Q: What does GGA-PBEsol give for a (112̄0)-oriented surface of indium gallium antimonide (InGaSb₂) (P3m1, No. 156) (8.9 Å slab)?
A: The EA is 3.88 eV.

Q: What does r²SCAN+D3(BJ) give for a 2D slab of hafnium zirconium sulfide (HfZrS₄) (C2/m, No. 12) (N = 2 layers)?
A: The EA is 5.25 eV.

Q: What does HSE06@PBE give for a GeSi₅(112̄0) slab (P3m1, No. 156) (H-passivated thin film, t = 3.9 Å)?
A: The EA is 2.68 eV.

Q: What does LAK give for a (110)-oriented surface of yttrium lutetium nitride (YLuN₂) (P4/mmm, No. 123) (4.7 Å slab)?
A: The EA is 2.04 eV.

Task: estimate the GGA-PBEsol result for a Ga₂Al₃P₂As₃(100) slab (Imm2, No. 44) (5.9 Å slab).
Answer: EA 5.13 eV

Q: What does r2SCAN meta-GGA give for a sheet of Bi2Sb4Se3Te6 (C2/m) (2 layers)?
A: The EA is 4.34 eV.

Q: What does PBE0@PBE give for a 2D slab of tungsten molybdenum telluride (WMoTe₄) (Cm, No. 8) (1-layer slab)?
A: The EA is 2.93 eV.

Task: estimate the GGA-PBE result for a (112̄0)-oriented surface of calcium zirconium antimonide (CaZrSb₂) (R3̄m, No. 166) (4.2 Å slab).
Answer: EA 3.71 eV

Q: What does rVV10 give for a 2D slab of In₄TeSe₂S (Cm, No. 8) (N = 2 layers) (remark: doubtful)?
A: The EA is 4.52 eV.

Task: estimate the DFT-LDA result for a (110)-oriented surface of indium nitride (InN) (F4̄3m, No. 216) (3.6 Å slab).
Answer: EA 4.71 eV
In the lab, InN (P63mc) shows an electron affinity of 5.7 eV.

Q: What does HSEsol give for an alpha-cristobalite silica(001) slab (12.4 Å slab)?
A: The EA is 4.01 eV.
Measurements on SiO2 (amorphous) find an electron affinity of 0.9 eV (300 K, approximate).

Q: What does HSE06@PBE give for a sheet of InGaSeTe (Cm) (2 layers) (remark: doubtful)?
A: The EA is 4.25 eV.

Task: estimate the GGA-PBE result for an Al₅P₃As₂(100) slab (Imm2, No. 44) (4.0 Å slab).
Answer: EA 3.70 eV

Task: estimate the HSE06@PBE result for a LiBSe₂(112̄0) slab (P3m1, No. 156) (3.5 Å slab).
Answer: EA 2.90 eV

Task: estimate the DFT-LDA result for a sheet of WS2.
Answer: EA 3.98 eV

Task: estimate the GGA-PBE result for a 2D slab of WMoSTe₃ (C2/m, No. 12) (1-layer slab) (remark: doubtful).
Answer: EA 3.44 eV

Task: estimate the MS2 result for the (11-20) surface of α-GeTe (R3m) (6.3 Å film).
Answer: EA 4.43 eV
Measurements on GeTe (R3m) find an electron affinity of 4.2 eV (2e+20 carriers per cm³, from Al-Al2O3-GeTe junction, tunnelling).

Task: estimate the vdW-DF2 result for a (110)-oriented surface of cesium hexafluorosilicate (Cs₂SiF₆) (Fm3̄m, No. 225) (6.3 Å slab).
Answer: EA 1.30 eV

Task: estimate the r2SCAN meta-GGA result for the (11-20) surface of TlAlPAs (P3m1) (6.2 Å film).
Answer: EA 4.70 eV

Q: What does r²SCAN+D3(BJ) give for a 2D slab of CdZnCl₂Br₂ (Cm, No. 8) (N = 2 layers)?
A: The EA is 3.55 eV.

Q: What does GGA-PBE give for a (101̄0)-oriented surface of cadmoselite (cadmium selenide) (14.9 Å slab)?
A: The EA is 4.58 eV.
Experiment gives CdSe (hexagonal, P63mc) an electron affinity of 4.95 eV.

Q: What does GGA-PBE give for a (100)-oriented surface of titanium tungsten oxide (TiWO₅) (Pmn2₁, No. 31) (7.6 Å slab)?
A: The EA is 4.70 eV.

Q: What does HSE06@PBE give for a (110)-oriented surface of zinc germanate (Zn₂GeO₄) (I4̄2d, No. 122) (5.0 Å slab)?
A: The EA is 5.22 eV.

Q: What does HSE06 hybrid DFT give for the (11-20) surface of Ga5P4As (R3m) (7.8 Å film)?
A: The EA is 3.91 eV.

Task: estimate the PBE+D3(BJ) result for a (112̄0)-oriented surface of magnesium zinc oxide (MgZn₂O₃) (P3m1, No. 156) (8.1 Å slab).
Answer: EA 3.97 eV

Q: What does GGA-PBE give for the (11-20) surface of wurtzite HgS (P63mc) (8.3 Å film)?
A: The EA is 4.69 eV.

Q: What does GGA-PBEsol give for a (100)-oriented surface of zirconium hafnium oxide (ZrHfO₄) (I4̄m2, No. 119) (8.0 Å slab)?
A: The EA is 2.90 eV.

Q: What does PBE+D3(BJ) give for a sheet of BiSbTe3 (P21/m) (2 layers)?
A: The EA is 4.33 eV.

Q: What does DFT-LDA give for the (100) surface of CdSiO3 (C2/m) (6.7 Å film)?
A: The EA is 5.22 eV.

Task: estimate the GGA-PBE result for a 2D slab of GeCrTe₃.
Answer: EA 4.60 eV

Task: estimate the GGA-PBEsol result for the (0001) surface of α-Ga2O3 (R-3c) (4.5 Å film).
Answer: EA 3.79 eV
In the lab, Ga2O3 (C2/m) shows an electron affinity of 4 eV (approximate).

Q: What does GGA-PBEsol give for the (11-20) surface of Zn4SSe2Te (P3m1) (8.0 Å film)?
A: The EA is 3.59 eV.